DFT results

formula  system  theory  remark  size of the in-plane polar shift between the cation and anion sublattices in the middle of the film [angstrom]  magnitude of the out-of-plane cation–anion polar displacement at the film center [angstrom]
free-standing θ-Al₂O₃(001) slab (C2/m) with 4 cation layers  hkl relative to a 11.8 Å × 2.9 Å × 5.6 Å cell, unpassivated  r²SCAN+rVV10  not checked against measurements; it may have no barrier to the lower form; only metastable  0.061  0.023